amorphous indium-gallium oxide (1:5 In:Ga), interstitial H (charge 0; as H on metal; nearest metals Ga at 2.1 Å, Ga at 2.2 Å, Ga at 2.9 Å, Ga at 2.9 Å and In at 3.1 Å) by LAK on r2SCAN geometries (remark: not checked against measurements; a learned potential made the glass; the structure isn't a minimum in HSE06; this form is never the stable one in HSE06) => standard deviation of the whole ESR pattern from In, Ga and H hyperfine splittings 21.5 mT, standard deviation of the whole ESR pattern from In, Ga and H hyperfine splittings (without the nucleus that adds most) 8.0 mT, participation ratio of the spin (as a share of a cell of about 180 atoms) 0.021
monoclinic hafnium oxide (space group No. 14), complex of Si at the Hf position and C at the O position, charge +1, spin 1/2, on the O site with 4 Hf at a mean 2.20 Å, about C1 symmetry, nucleus: C with 1 O at 1.44 Å, 1 Si at 1.85 Å and 2 Hf at 2.37 to 2.75 Å, part of the defect and with the most spin by DD-PBE0 on HSE06 geometries (remark: this charge is never the stable one) => isotropic ¹³C hyperfine coupling a 99.1 MHz, axial ¹³C hyperfine coupling b (A∥ = a + 2b) 68.7 MHz, net spin on the atom (in its Voronoi cell) 0.730 electrons
pair of neutral O and K atoms in vacuum, lowest electronic state found, spin-unrestricted by scalar-relativistic r2SCAN => net number of unpaired spins (0.8 Å apart) 1, net number of unpaired spins (0.9 Å apart) 1, net number of unpaired spins (1 Å apart) 1, net number of unpaired spins (1.1 Å apart) 1, net number of unpaired spins (1.2 Å apart) 1, net number of unpaired spins (1.3 Å apart) 1
gas-phase reaction Se(SiMe3)2 + NH3 → Se(SiMe3)(NH2) + SiHMe3 by PBE0-D3(BJ) (remark: not checked against measurements; a lower saddle may have been missed; the barrier from the reactants' complex may be much higher) => activation enthalpy at 298 K (one step, from separated reactants) 371.0 kJ/mol, activation entropy at 298 K and 1 bar (one step, from separated reactants) -123 J/(mol K)
pair of neutral Na and Kr atoms in vacuum, lowest electronic state found, relative to the separate atoms by scalar-relativistic Hartree-Fock (remark: not checked against measurements) => interaction energy (3 Å apart) 0.242 eV, interaction energy (3.25 Å apart) 0.169 eV, interaction energy (3.5 Å apart) 0.120 eV
amorphous InGaZnO4 (cooled at 270 K/ps), O atom (bonded to 1 In and 3 Zn; 3.26 Å from the defect) at interstitial H (charge -1; as H on metal; nearest metals Zn at 1.7 Å, In at 1.8 Å, Ga at 3.0 Å, Zn at 3.0 Å and Ga at 3.5 Å) by r2SCAN meta-GGA (remark: not checked against measurements; a learned potential made the glass; usually not the lowest form at this charge; without the cell's charged background, about 0.2 eV higher per unit of positive charge; with the core hole its sign may differ) => initial-state O 1s binding-energy shift (relative to its element's mean in the defect-free film) 0.17 eV, initial-state O 1s binding-energy shift (relative to the same atom without the defect) 0.00 eV
an isolated pair of neutral Mo and Ag atoms, lowest electronic state found, spin-unrestricted by scalar-relativistic r2SCAN => net number of unpaired spins (1.3 Å apart) 3, net number of unpaired spins (1.4 Å apart) 3, net number of unpaired spins (1.5 Å apart) 5, net number of unpaired spins (1.6 Å apart) 5, net number of unpaired spins (1.8 Å apart) 5, net number of unpaired spins (2 Å apart) 5
a-SiO2 (4.1 OH/nm²), reaction O-H* + EtI → O-C2H5* + HI (EtI = iodoethane), 1.45 nm² cell by rev-vdW-DF2//r2SCAN+rVV10 (remark: not checked against measurements; one patch of a glass that a learned potential made; the slab has a lower form) => reaction energy (from the separated reactants to the adsorbed products) -0.18 eV, reaction energy (from the separated reactants to the separated products) 0.32 eV, desorption energy of the gaseous product 0.50 eV